First-principles data

one-shot HSE06 on r2SCAN+rVV10 orbitals and geometries gives an isolated slab of 8 cation layers cleaved from bulk Fm-3m fluorite CeO2 parallel to (110) (with 1 adsorbed H2O per face in a 42 Å² surface unit cell) (remark: not checked against measurements; sensitive to the arrangement of H; the k-mesh can miss a band edge) a higher of the two faces' vacuum levels minus the valence band edge energy of 6.82 eV and an ionization energy of the surface with the lower vacuum level of 6.77 eV.